Computed values

At the PBE level, AlBa₂O₆Ta (P4/mmm) shows a ΔHf of -2.98 eV atom⁻¹. At the PBE level, B₅InN₆ (Cm) (remark: doubtful: it includes the strain energy of another functional's geometry) shows a ΔHf of -0.68 eV atom⁻¹. According to PBEsol, Mg₂O₄Zr (Imma) has a ΔHf of -3.06 eV atom⁻¹. At the revPBE+D3 level, SSeTeZn₃ (P3m1) shows a ΔHf of -0.60 eV atom⁻¹. At the MACE-MPA-0 (machine-learned potential) level, Al4SbAs3 (P-43m) shows a ΔHf of -0.38 eV atom⁻¹. According to PBEsol, ordered Sn₀.₅Si₀.₅O₂ (Cmmm) has a ΔHf of -2.13 eV atom⁻¹. At the MACE-MPA-0 (machine-learned potential) level, Ca2SbNbO6 (P4/mmm) shows a ΔHf of -2.36 eV atom⁻¹. According to LDA, ordered W₀.₅Mo₀.₅SeTe (P6̄m2) (remark: doubtful: it includes the strain energy of another functional's geometry) has a ΔHf of -0.38 eV atom⁻¹.